DFT-PBEsol predicts that HfSiC₂ (P6₃mc) has a harmonic mean of the directional hole effective masses of 1.241 m0.
PBE+D3(BJ) predicts that LiAgF₄ (P2₁/c) ([100] axis strained uniaxially by +3%) (remark: doubtful) has a harmonic mean of the directional hole effective masses of 5.464 m0.
DFT-PBEsol predicts that InAl₂As₂Sb (Imm2) ([001] axis strained uniaxially by -1%) has a harmonic mean of the directional hole effective masses of 0.119 m0.
DFT-PBEsol predicts that Li₂LaBiS₄ (C2/m) (remark: doubtful) has a harmonic mean of the directional hole effective masses of 0.480 m0.